Calculated properties

Q: What does a learned potential (on structures that it relaxed and DFT didn't) give for aluminium tantalate (space group P2/c) (ion: H, by: interstitial, directions: 3)?
A: The MLIP hydrogen interstitial migration energy for three-dimensional diffusion is 1.393 eV.

Q: What does a learned potential (on structures that it relaxed and DFT didn't) give for calcium tungsten oxide (space group I4₁/a) (ion: H, by: interstitial, directions: 3)?
A: The MLIP hydrogen interstitial migration energy for three-dimensional diffusion is 0.631 eV.